DFT results

r²SCAN+U run on monoclinic MnNa2O4Y (C2/c) finished: effective electron mass in the b direction = 4.2 m_0, effective mass of conduction electrons along a direction inclined 21° to the reciprocal lattice vector a* = 8.3 m_0, m_e* at 21° from c = 47 m_0
r²SCAN+U run on trigonal Ag2CrGaO4 (P-3m1) finished: electron mass m* in the basal (ab) plane = 0.67 m_0, electron mass parallel to the c-axis = 0.41 m_0
DFT (r2SCAN) run on tetragonal HfO4Sn (I4_1/a) finished: electron mass m* in the basal (ab) plane = 0.40 m_0, electron mass parallel to the c-axis = 0.50 m_0
DFT (r2SCAN) run on Ca4GeP4 (P42/nmc) finished: electron mass m* in the basal (ab) plane = 0.44 m_0, electron mass parallel to the c-axis = 0.89 m_0
r²SCAN+U run on monoclinic Li3MnO6Sb (C2) finished: effective electron mass in the b direction = 2.9 m_0, electron effective mass along a direction 13° from [101] = 5.2 m_0, electron effective mass along a direction 13° from [10−1] = 14 m_0
r²SCAN+rVV10 run on monoclinic aluminum thiophosphate (P2_1/c) finished: effective electron mass in the b direction = 0.68 m_0, m_e* at 5° from c = 0.71 m_0, effective mass of conduction electrons along a direction inclined 5° to the reciprocal lattice vector a* = 4.5 m_0
DFT (r2SCAN) run on Sr2PtAmO6 (P21/c) finished: effective electron mass in the b direction = 2.0 m_0, electron effective mass along a = 2.7 m_0, m_e* (⊥ ab) = 19 m_0
r²SCAN+U run on orthorhombic O4Ti2V (Fdd2) finished: electron mass parallel to the c-axis = 1.1 m_0, electron effective mass along a = 2.9 m_0, effective electron mass in the b direction = 4.4 m_0
r²SCAN+rVV10 run on K2GaSb2 (Pnma) finished: electron effective mass along a = 0.48 m_0, effective electron mass in the b direction = 1.5 m_0, electron mass parallel to the c-axis = 1.9 m_0
r²SCAN+rVV10 run on orthorhombic vanadium(V) oxide (Cmcm) finished: electron effective mass along a = 2.0 m_0, electron mass parallel to the c-axis = 3.3 m_0, effective electron mass in the b direction = 39 m_0
DFT (r2SCAN) run on orthorhombic Co2CrS4 (Imma) finished: electron effective mass along a = 1.2 m_0, electron mass parallel to the c-axis = 1.2 m_0, effective electron mass in the b direction = 1.3 m_0
r²SCAN+rVV10 run on monoclinic Cl4SeSm2 (C2/c) finished: electron effective mass along a direction 26° from [101] = 1.6 m_0, effective electron mass in the b direction = 2.0 m_0, electron effective mass along a direction 14° from [10−1] = 7.1 m_0
DFT (r2SCAN) run on tetragonal H7K3Mg2 (I4/mmm) finished: electron mass m* in the basal (ab) plane = 0.65 m_0, electron mass parallel to the c-axis = 0.90 m_0
DFT (r2SCAN) run on orthorhombic barium chromate (Cmcm) finished: electron mass parallel to the c-axis = 1.6 m_0, electron effective mass along a = 1.7 m_0, effective electron mass in the b direction = 1.8 m_0
r²SCAN+U run on SrMnTi(PO4)3 (Cc) finished: effective mass of conduction electrons along a direction inclined 5° to the reciprocal lattice vector a* = 0.74 m_0, m_e* at 5° from c = 3.6 m_0, effective electron mass in the b direction = 5.0 m_0
DFT (r2SCAN) run on CaHClF2 (P21/m) finished: effective electron mass in the b direction = 0.90 m_0, electron effective mass m_e* at 7° from a = 0.95 m_0, effective mass of electrons at an angle of 7° to the normal of the ab plane = 1.3 m_0
DFT (r2SCAN) run on monoclinic AgAs2NaO6 (C2/c) finished: m_e* (⊥ ab) = 0.36 m_0, electron effective mass along a = 0.52 m_0, effective electron mass in the b direction = 0.52 m_0
r²SCAN+U+rVV10 run on MgV6O5F19 (P1) finished: effective electron mass m*_e (∥ [110]) = 25 m_0
r²SCAN+rVV10 run on CaPb2SnSe4 (P2/m) finished: effective electron mass in the b direction = 0.095 m_0, effective electron mass m*_e (∥ [101]) = 0.12 m_0, effective electron mass m*_e (∥ [10−1]) = 0.59 m_0
r²SCAN+rVV10 run on C18H24F12N8NiP2 (P-1) finished: electron effective mass m_e* at 3° from a = 1.6 m_0, electron effective mass m* along a direction tilted 17° from the reciprocal axis b* = 5.0 m_0, electron effective mass along a direction 17° from [1−1−1] = 16 m_0
r²SCAN+rVV10 run on C12H8BrCuN2 (P-1) finished: electron effective mass along a direction 8° from [11−1] = 5.2 m_0, electron effective mass along a direction 16° from [011] = 7.6 m_0, electron effective mass along a direction 21° from [1−11] = 23 m_0
r²SCAN+rVV10 run on rhombohedral Br6In2NpTl (R3) finished: electron mass m* in the basal (ab) plane = 42 m_0, electron mass parallel to the c-axis = 21 m_0
r²SCAN+U+rVV10 run on monoclinic Cl4VZn (P2/m) finished: m_e* at 5° from c = 1.0 m_0, effective mass of electrons in the plane perpendicular to that direction = 0.49 m_0
r²SCAN+rVV10 run on orthorhombic InLaSe5Sr2 (Cmc2_1) finished: electron effective mass along a = 0.17 m_0, electron mass parallel to the c-axis = 0.28 m_0, effective electron mass in the b direction = 0.62 m_0